Compound & Space group & Functional & Result \\
\hline
CaAg6Al4 & P-6m2 & r2SCAN meta-GGA & electrons per atom (filled shells, Ag 4d) 9.8; band centre from the Fermi level (filled shells, Ag 4d) -5.57 eV; electrons per atom (filled shells, Al 3p) 2.6; band centre from the Fermi level (filled shells, Al 3p) -3.20 eV \\
Ba3Ga2HfO8 & P-3m1 & r2SCAN meta-GGA & electrons per atom (filled shells, Ba 5p) 5.9; band centre from the valence band top (filled shells, Ba 5p) -10.83 eV; electrons per atom (filled shells, Ga 4s) 0.5; band centre from the valence band top (filled shells, Ga 4s) -5.47 eV; electrons per atom (filled shells, Ga 4p) 0.8; band centre from the valence band top (filled shells, Ga 4p) -3.10 eV \\
Co3Sn4 & R-3m & r2SCAN meta-GGA & electrons per atom (filled shells, Co 3d) 7.9; band centre from the Fermi level (filled shells, Co 3d) -1.84 eV; electrons per atom (filled shells, Sn 5s) 1.5; band centre from the Fermi level (filled shells, Sn 5s) -7.39 eV; electrons per atom (filled shells, Sn 5p) 2.7; band centre from the Fermi level (filled shells, Sn 5p) -3.40 eV \\
Y4RhGa & C2/c & r2SCAN meta-GGA & electrons per atom (filled shells, Y 4d) 2.0; band centre from the Fermi level (filled shells, Y 4d) -1.60 eV; electrons per atom (filled shells, Rh 4d) 8.4; band centre from the Fermi level (filled shells, Rh 4d) -2.86 eV; electrons per atom (filled shells, Ga 4s) 1.2; band centre from the Fermi level (filled shells, Ga 4s) -6.25 eV \\